{"compound": "amorphous SiO2", "system": "reaction Si-O + HF → Si-F + H-O of one molecule with one Si-O bond, lowest found in a search over such bonds", "method": "PBE0-D3(BJ) on r2SCAN+rVV10 geometries", "remark": "the same calculation in r2SCAN+rVV10 missed its lab check on reaction energies; a learned potential made the glass", "reaction energy relative to the gas-phase molecule and the pristine glass (negative = exothermic) [eV]": -1.07}
{"compound": "baddeleyite-type HfO₂", "system": "scandium incorporated on the hafnium sublattice (ScHf), lowest-energy configuration for each charge state", "method": "HSE06 hybrid DFT", "remark": "not checked against measurements", "lowest of the three principal elastic dipole components, charge -1, Fermi level pinned to the VBM (positive = lattice dilation) [eV]": -1.2, "middle principal elastic dipole moment at charge -1, Fermi level at VBM (sign convention: positive expands the crystal) [eV]": -1.0, "largest principal value of the elastic dipole tensor in charge state -1 with the Fermi level at the VBM (positive for lattice expansion) [eV]": 3.6}
{"compound": "amorphous InGaZnO4 (cooled at 3 K/ps)", "system": "O atom (of a hydroxyl; neighbours Ga at 1.96 Å (which has 5 O), In at 2.40 Å (6 O), In at 2.53 Å (4 O), In at 2.57 Å (6 O); H at 1.026 Å; 1.03 Å from the defect) at interstitial H (charge -1; as a hydroxyl; nearest metals In at 2.3 Å, Ga at 2.5 Å, In at 2.5 Å, Ga at 2.8 Å and Zn at 3.0 Å)", "method": "r2SCAN ΔSCF", "remark": "a learned potential made the glass; metals trap two of the electrons, and in HSE06 such forms are almost never as stable as charge +1; without the cell's charged background, about 0.2 eV higher per unit of positive charge", "oxygen 1s core-level binding energy minus its mean value in the film without defects [eV]": 0.72}
{"compound": "the aqueous cleavage of the Si-O bond of Si(CH3)3-OSiH3 (a cluster model of a low-k organosilicate) by HF2⁻ with NH4⁺", "system": "3 further explicit waters, etchant at 1 mol/L, its parts already together, direct path with no adduct", "method": "ωB97M-V/SMD//B3LYP-D4", "remark": "this method missed its lab check; the change with temperature is unreliable", "ΔG‡(80 °C, largest rise from reactants or any earlier minimum) [kJ mol⁻¹]": 82.3, "common logarithm of the transition-state theory (TST) rate per bond per second with 1 molar pre-associated etchant at 80 °C": 0.7}
{"compound": "gas-phase dissociation SiCpCl2 → SiCpCl + Cl", "method": "B2GP-PLYP-D3(BJ)//ωB97X-D3(BJ)", "remark": "not checked against measurements", "bond dissociation energy D_0 [eV]": 2.53}
{"compound": "the gas-phase dissociation Ta(NtBu)(NMe2)2 → Ta(NMe2)2 + NtBu", "method": "B2GP-PLYP-D3(BJ)//ωB97X-D3(BJ)", "remark": "not checked against measurements", "bond dissociation energy D_0 [eV]": 6.16}
{"compound": "CH₃C(CH₂)NH₂ on Al/Ni-terminated NiAl(110)", "method": "rev-vdW-DF2", "nearest-neighbour N_ads–Al_surf distance [Å]": 2.20, "longest C-C bond length in the adsorbate [Å]": 1.49, "adsorbate C–N bond length [Å]": 1.44}
{"compound": "Ni2Si", "space_group": "Pnma", "system": "Cl on Ni's site, the 4c Ni site whose nearest neighbor is Si at 2.29 Å", "method": "RPBE", "remark": "not checked against measurements", "relative formation energy of Cl (most stable site = 0) under extreme Ni-rich conditions, at which a native defect forms at no energy cost [eV]": 2.43, "relative formation energy of Cl (most stable site = 0) under extreme Si-rich conditions, at which a native defect forms at no energy cost [eV]": 0.03, "E_f − E_f,min for Cl sites at mid-range chemical potentials [eV]": 0.90}
{"compound": "the aqueous reaction HBr + Te(GeH3)(GeH2OH) → TeH(GeH3) + GeH2Br(OH)", "system": "undissociated molecules at 1 mol/L in pure water, no explicit solvent", "method": "ωB97M-V/SMD//B3LYP-D4", "remark": "checked against only a few measurements", "Gibbs free energy of reaction at 25 °C [kJ mol⁻¹]": -29.4, "electronic reaction energy ΔE [kJ mol⁻¹]": -20.8}
{"compound": "amorphous In-Ga-Zn oxide (In:Ga:Zn = 5:1:6)", "system": "O atom (bonded to 2 In and 1 Ga; 3.88 Å from the defect) at an O vacancy (charge 0; the missing O was bonded to 1 In, 1 Ga and 1 Zn; nearest metals Ga at 1.5 Å, Zn at 1.7 Å, In at 2.4 Å, Zn at 3.2 Å and In at 3.7 Å)", "method": "r2SCAN meta-GGA", "remark": "such values missed their lab check; a learned potential made the glass", "¹⁷O quadrupolar coupling constant C_Q [MHz]": 4.79, "quadrupolar asymmetry": 0.49}
{"compound": "gaseous Pt(CH3)2(CO)2", "system": "p = 10 Pa, p(N₂) = 100 Pa", "method": "unimolecular rate theory on r2SCAN-D4//PBE0-D3(BJ)", "remark": "the same calculation in ωB97M-V missed its lab check on main-group rates", "log10(k_max / s⁻¹) for total one-step unimolecular decomposition at 100 °C, with k_max an upper bound": -4.0, "log10(k_max / s⁻¹) for total one-step unimolecular decomposition at 200 °C, with k_max an upper bound": 0.5, "log10(k_max / s⁻¹) for total one-step unimolecular decomposition at 300 °C, with k_max an upper bound": 3.0, "log10(k_max / s⁻¹) for total one-step unimolecular decomposition at 400 °C, with k_max an upper bound": 4.4, "temperature at which the upper bound on the total single-step unimolecular decomposition rate constant reaches 0.01 s⁻¹ [°C]": 140}
{"compound": "clean Al(111) surface after uptake of 10.9 F atoms/nm²", "system": "reaction HF(g) → F(surface) + 1/2 H2(g), 0.83 nm² slab cell", "method": "rev-vdW-DF2//r2SCAN+rVV10", "remark": "r2SCAN+rVV10 missed its lab check; a rebuilt layer, which a real surface needn't reach", "integral reaction energy at this coverage, averaged from zero coverage [eV]": -1.72}
{"compound": "gaseous MoO(SiH3)(OH)I2", "method": "ωB97X-D3(BJ)", "electric dipole moment [D]": 1.66}
{"compound": "interstitial B at the Σ5 (310)[001] symmetric tilt grain boundary in bcc Mo", "system": "one B atom per 0.31 nm² of GB area, tension normal to the GB at 0 K, lateral lattice parameters fixed, 52-site bicrystal, minimum width 5.2 Å, GB spacing 13 Å", "method": "GGA-PBEsol", "remark": "not checked against measurements; usually a few % past an instability", "highest normal stress reached in ideal tensile deformation [GPa]": 33.5}
{"compound": "bare C54-TiSi2(001)", "system": "surface Ti atom (bonded to H and 8 Si, and to C and Mg of the adsorbate; level with the adsorbate-free surface's top heavy atom) beside intact adsorbed MgCp2, coverage 0.64 per nm²", "method": "r2SCAN ΔSCF on r2SCAN+rVV10 geometries", "remark": "its lab check passed, but had no case like this; the thin slab distorts; the surface is metastable, as it has a lower form; partly dissociated, with a bond stretched by over 18%", "E_B(Ti 2p3/2) − E_B(substrate Ti 2p3/2) [eV]": 0.62, "initial-state contribution to the substrate-referenced titanium 2p3/2 binding-energy shift [eV]": 0.99, "relaxation contribution to the Ti 2p3/2 chemical shift with respect to the substrate peak [eV]": -0.37}
{"compound": "gas-phase reaction Al(EtCp)Cl2 → AlHCl2 + cyclo[C(CHCH3)CHCHCHCH]", "method": "r2SCAN+rVV10//PBE0-D3(BJ)", "remark": "the same calculation in ωB97M-V missed its lab check on main-group barriers; the saddle lies below the separated products; a bond opens before this saddle, over an unknown barrier", "ΔH‡ at 298 K for one step [kJ mol⁻¹]": 170.2}
{"compound": "an isolated pair of neutral Cr and Rh atoms", "system": "lowest electronic state found, head-on collision, by centre-of-mass energy", "method": "scalar-relativistic MP2", "remark": "not checked against measurements", "minimum interatomic separation R_min in a collision at 100 eV [Å]": 1.006, "minimum interatomic separation R_min in a collision at 300 eV [Å]": 0.801, "minimum interatomic separation R_min in a collision at 1000 eV [Å]": 0.598, "minimum interatomic separation R_min in a collision at 3000 eV [Å]": 0.4158}
{"compound": "amorphous InZnO_x (In/Zn = 1/2)", "system": "interstitial H (charge 0; as H on metal; nearest metals Zn at 1.7 Å, Zn at 1.8 Å, Zn at 2.9 Å, In at 3.1 Å and Zn at 3.2 Å)", "method": "r2SCAN meta-GGA", "remark": "not checked against measurements; a learned potential made the glass; this form is never the stable one in HSE06", "root-mean-square width of the entire electron spin resonance spectrum arising from indium, gallium and hydrogen hyperfine interactions [mT]": 13.3, "RMS field spread σ_B of the whole In, Ga and H EPR hyperfine pattern about its center of gravity (largest single-nucleus contribution excluded) [mT]": 9.7, "spin-density participation ratio normalised to a cell of about 160 atoms": 0.062}
{"compound": "zinc-blende GaAs", "space_group": "F-43m", "method": "r2SCAN meta-GGA", "phonon band maximum for the 216-site supercell without the non-analytical correction (NAC) [cm^-1]": 285}
{"compound": "polar orthorhombic (Pca21) Hf0.5Zr0.5O2 with Sm on 6.25% of the cation sites and compensating vacancies on 1.56% of the O sites", "system": "stress-free, one quasi-random Hf15Zr15Sm2O63 cell", "method": "r2SCAN+rVV10", "ECN of O": 3.4, "average bond distance of O to its bonded neighbors [Å]": 2.141}
{"compound": "extra Ru atom in amorphous SiOₓ with x = 1.5", "system": "in charge state 0, mean value across supercells", "method": "HSE06 on r2SCAN geometries", "remark": "not checked against measurements; the glass is a bond-switching model; an electronic state is unsure; may be too low, as a lower state was found", "E_m (10 Å, from lowest-energy site) [eV]": 4.26}
{"compound": "F on O's site in amorphous Ga-Zn oxide (Ga:Zn = 2:1)", "system": "at an O site originally bonded to Ga at 1.85 Å, Ga at 1.92 Å, Zn at 2.20 Å, Zn at 2.24 Å, Fermi level at the conduction band minimum, against ½F2 and ½O2", "method": "HSE06 (relaxed in HSE06)", "remark": "a learned potential made the glass; not checked against measurements; one site in one model; may include the glass's own relaxation; includes a lasting rearrangement of the glass", "E_f (q = -1) [eV]": 1.21}
{"compound": "2-atom cobalt nucleus on the surface of monolayer MoSe₂", "system": "putative global minimum, unreacted with the surface", "method": "r2SCAN+rVV10", "remark": "this method missed its lab check; an atom lies within the surface; rests on an intact structure that is metastable against reacting with the surface; the flat form isn't level; the reference is hcp Co, though this method puts fcc lower", "E/atom above the bulk metal [eV]": 2.57}
{"compound": "amorphous In-Ga-Zn oxide (In:Ga:Zn = 1:3:6)", "system": "Ga atom (with a share of the trapped electrons; neighbours O at 1.86, 1.89 and 1.90 Å; nearest metal Ga at 2.51 Å; 1.67 Å from the defect) at an O vacancy (charge 0; the missing O was bonded to 1 In, 2 Ga and 1 Zn; nearest metals Ga at 1.7 Å, Ga at 1.7 Å, Zn at 1.8 Å, In at 2.7 Å and Ga at 3.2 Å)", "method": "LAK on r2SCAN geometries", "remark": "such values missed their lab check; a learned potential made the glass", "C_Q (e²qQ/h) of ⁷¹Ga [MHz]": -10.5, "quadrupolar asymmetry": 0.75}